Computed values

compound	space group	theory	result
La2Mg4RuPt	Amm2	DFT-r2SCAN	average volume per atom 23.4 Å³/atom
PdAu	Pm-3m	DFT-r2SCAN	bare plasma frequency ω_pl 6.24 eV; v_F,rms 6.17 ×10⁵ m/s; interconnect figure of merit ρλ 9.52 ×10⁻¹⁶ Ω m²
C₂₂H₂₄La₂O₁₆	No. 2	r2SCAN+rVV10	stiffness coefficient c44 10.8 GPa; stiffness coefficient c55 1.2 GPa; stiffness coefficient c66 6.6 GPa; stiffness coefficient c14 -4.0 GPa; stiffness coefficient c15 -2.8 GPa; stiffness coefficient c16 0.4 GPa
Sc₃Mg₃Pd₂	No. 189	DFT-r2SCAN	minimum Sc–Pd interatomic distance 2.80 angstrom; minimum Mg–Pd interatomic distance 2.98 angstrom
Sr₂InAlO₅	No. 36	DFT-r2SCAN	electron DOS effective mass 0.37 m₀; effective density of states at the conduction band edge at 300 K 5.6e+18 cm⁻³; splitting between the lowest and second-lowest conduction bands 1.13 eV; hole effective mass m_p* 6.5 m₀; hole DOS effective mass 7.8 m₀; VB effective density of states at 300 K 5.5e+20 cm⁻³
Pu₂Br₃F	No. 12	r2SCAN+U	main component V_zz of the EFG tensor at F -1.32 ×10²¹ V/m²; asymmetry parameter of the electric field gradient at F 0.02
BaMgIn	No. 44	DFT-r2SCAN	bare plasma frequency ω_pl 2.42 eV; v_F,rms 3.63 ×10⁵ m/s; interconnect figure of merit ρλ 35.5 ×10⁻¹⁶ Ω m²; minimum plasma frequency 2.10 eV; maximum plasma frequency 2.74 eV; ρλ product along the best axis 29.5 ×10⁻¹⁶ Ω m²
ZnSb₂F₁₂	No. 2	r2SCAN+rVV10	stiffness coefficient c11 50.6 GPa; stiffness coefficient c12 16.8 GPa; stiffness coefficient c13 14.0 GPa; stiffness coefficient c22 73.7 GPa; stiffness coefficient c23 20.3 GPa; stiffness coefficient c33 43.7 GPa
Rb₂YAcO₄	No. 10	DFT-r2SCAN	energy separation between the two highest valence bands 0.17 eV
Zr₂PdZn	No. 139	DFT-r2SCAN	average Bader volume of Zr 15.9 Å^3; average Bader volume of Pd 22.9 Å^3; average Bader volume of Zn 18.3 Å^3
AcSAt	No. 166	r2SCAN+rVV10	minimum Ac–S interatomic distance 2.93 angstrom; minimum Ac–At interatomic distance 3.56 angstrom
Au2InGeTe4	I-4	r2SCAN+rVV10	ρλ product along the least favorable axis 84.9 ×10⁻¹⁶ Ω m²